First-principles data

Compound	Symmetry	Method	Result
Rb4PtO4	C2/m	r2SCAN	average volume of rubidium atoms by Bader partitioning 25.8 Å3; average volume of platinum atoms by Bader partitioning 19.4 Å3; average volume of oxygen atoms by Bader partitioning 16.8 Å3
Ba2PdBi5	I4mm	r2SCAN+rVV10	average volume of barium atoms by Bader partitioning 28.8 Å3; average volume of palladium atoms by Bader partitioning 27.9 Å3; average volume of bismuth atoms by Bader partitioning 37.5 Å3
TaIr2	C2/m	r2SCAN	average volume of tantalum atoms by Bader partitioning 11.8 Å3; average volume of iridium atoms by Bader partitioning 17.1 Å3
Dy2Au2Sn	P4_2/mnm	r2SCAN	average volume of dysprosium atoms by Bader partitioning 16.6 Å3; average volume of gold atoms by Bader partitioning 26.6 Å3; average volume of tin atoms by Bader partitioning 29.2 Å3
C8H14Cu2N6O5	C2/c	r2SCAN+rVV10	average volume of copper atoms by Bader partitioning 11.4 Å3; average volume of carbon atoms by Bader partitioning 6.6 Å3; average volume of oxygen atoms by Bader partitioning 17.3 Å3; average volume of nitrogen atoms by Bader partitioning 13.6 Å3; average volume of hydrogen atoms by Bader partitioning 4.6 Å3
La3Ni4Zn7	C2/m	r2SCAN	average volume of lanthanum atoms by Bader partitioning 21.3 Å3; average volume of nickel atoms by Bader partitioning 16.9 Å3; average volume of zinc atoms by Bader partitioning 16.2 Å3
La3Rh3Ga2	Cmcm	r2SCAN	average volume of lanthanum atoms by Bader partitioning 23.5 Å3; average volume of rhodium atoms by Bader partitioning 24.4 Å3; average volume of gallium atoms by Bader partitioning 16.8 Å3
Y3MnCo8	R3m	r2SCAN	average volume of yttrium atoms by Bader partitioning 14.1 Å3; average volume of manganese atoms by Bader partitioning 14.1 Å3; average volume of cobalt atoms by Bader partitioning 15.1 Å3
Na2ZnU2(C2O4)6·4H2O	P-1	r2SCAN+U	average volume of sodium atoms by Bader partitioning 9.4 Å3; average volume of zinc atoms by Bader partitioning 9.0 Å3; average volume of uranium atoms by Bader partitioning 15.7 Å3; average volume of hydrogen atoms by Bader partitioning 1.8 Å3; average volume of carbon atoms by Bader partitioning 4.9 Å3; average volume of oxygen atoms by Bader partitioning 15.6 Å3
Li3Bi2PuSe6	C2/m	r2SCAN	average volume of lithium atoms by Bader partitioning 4.2 Å3; average volume of bismuth atoms by Bader partitioning 23.1 Å3; average volume of plutonium atoms by Bader partitioning 21.6 Å3; average volume of selenium atoms by Bader partitioning 35.5 Å3
Pd3Cu3In2	Pmmm	r2SCAN	average volume of palladium atoms by Bader partitioning 17.0 Å3; average volume of copper atoms by Bader partitioning 12.7 Å3; average volume of indium atoms by Bader partitioning 15.2 Å3
YVNi2Sn2	Pmn21	r2SCAN	average volume of yttrium atoms by Bader partitioning 15.4 Å3; average volume of vanadium atoms by Bader partitioning 12.3 Å3; average volume of nickel atoms by Bader partitioning 17.4 Å3; average volume of tin atoms by Bader partitioning 25.2 Å3
Ni8Ge2Si	Immm	r2SCAN	average volume of nickel atoms by Bader partitioning 11.0 Å3; average volume of germanium atoms by Bader partitioning 12.7 Å3; average volume of silicon atoms by Bader partitioning 11.1 Å3
Sc4Pt3Ga	R-3m	r2SCAN	average volume of scandium atoms by Bader partitioning 10.5 Å3; average volume of platinum atoms by Bader partitioning 27.1 Å3; average volume of gallium atoms by Bader partitioning 20.7 Å3
K2AcReO6	Fm-3m	r2SCAN	average volume of potassium atoms by Bader partitioning 19.4 Å3; average volume of actinium atoms by Bader partitioning 21.6 Å3; average volume of rhenium atoms by Bader partitioning 8.5 Å3; average volume of oxygen atoms by Bader partitioning 15.7 Å3
Cu2Ga	Pnma	r2SCAN	average volume of copper atoms by Bader partitioning 12.1 Å3; average volume of gallium atoms by Bader partitioning 13.2 Å3
IrPt4	I4/m	r2SCAN	average volume of iridium atoms by Bader partitioning 14.8 Å3; average volume of platinum atoms by Bader partitioning 15.1 Å3
Sr3PdGe3	C2/m	r2SCAN	average volume of strontium atoms by Bader partitioning 20.6 Å3; average volume of palladium atoms by Bader partitioning 27.6 Å3; average volume of germanium atoms by Bader partitioning 32.3 Å3
K2Tl2OsO6	C2/m	r2SCAN	average volume of potassium atoms by Bader partitioning 19.0 Å3; average volume of thallium atoms by Bader partitioning 29.0 Å3; average volume of osmium atoms by Bader partitioning 9.1 Å3; average volume of oxygen atoms by Bader partitioning 15.1 Å3
YV2Co10	Immm	r2SCAN	average volume of yttrium atoms by Bader partitioning 13.8 Å3; average volume of vanadium atoms by Bader partitioning 10.4 Å3; average volume of cobalt atoms by Bader partitioning 12.6 Å3
Ca2Pt4InSi3	P-4m2	r2SCAN	average volume of calcium atoms by Bader partitioning 13.1 Å3; average volume of platinum atoms by Bader partitioning 25.2 Å3; average volume of indium atoms by Bader partitioning 17.2 Å3; average volume of silicon atoms by Bader partitioning 13.5 Å3
YbCmS3	Cmcm	r2SCAN	average volume of ytterbium atoms by Bader partitioning 14.2 Å3; mean atomic basin volume of curium from Bader analysis 19.3 Å3; average volume of sulfur atoms by Bader partitioning 27.0 Å3
LaPuNIBr2	C2/m	r2SCAN+rVV10	average volume of lanthanum atoms by Bader partitioning 21.6 Å3; average volume of plutonium atoms by Bader partitioning 20.9 Å3; average volume of nitrogen atoms by Bader partitioning 17.1 Å3; average volume of iodine atoms by Bader partitioning 47.5 Å3; average volume of bromine atoms by Bader partitioning 33.2 Å3
SrAg2InSn	Imm2	r2SCAN	average volume of strontium atoms by Bader partitioning 21.1 Å3; average volume of silver atoms by Bader partitioning 25.3 Å3; average volume of indium atoms by Bader partitioning 25.5 Å3; average volume of tin atoms by Bader partitioning 31.0 Å3